Simulation summary

Task: estimate the r²SCAN result for TaHfC$_2$ (Pmmn, no. 59).
Answer: electron-phonon coupling parameter 0.656 and 300 K electron mean free path 5.448 nm

Task: estimate the GGA-PBEsol result for ordered Ta$_{0.5}$Nb$_{0.5}$Ir$_2$Al$_3$ (I4/mmm, no. 139).
Answer: bulk modulus K 207 GPa

Q: What does HSE give for ZnAg$_2$SiS$_2$Se$_2$ (Fmm2, no. 42)?
A: The mean atomic volume is 22.7 Å3/atom.

Task: estimate the GGA-PBEsol result for ZnAs (P-1, no. 2) (in the unit cell of ZnP).
Answer: density of states N(E) averaged over approximately E$_F$ ± 0.2 eV 0.062 states/eV per atom

Q: What does r²SCAN give for WZr$_5$ (C2/m, no. 12) (remark: without LO-TO splitting)?
A: The maximum zone-center phonon frequency (no LO-TO splitting) is 198 cm-1.

Task: estimate the rVV10 result for Al$_2$Zn$_2$Se$_5$ (P-3m1, no. 164) (remark: doubtful).
Answer: conduction-band effective mass 0.28 m_0

Task: estimate the GFN1-xTB (tight binding) result for In$_4$NP$_2$As (P-4m2, no. 115) (remark: without LO-TO splitting).
Answer: maximum zone-center phonon frequency (no LO-TO splitting) 387 cm-1

Task: estimate the r²SCAN result for CuAu$_2$SiTe$_4$ (I-4, no. 82).
Answer: mean atomic volume 28.1 Å3/atom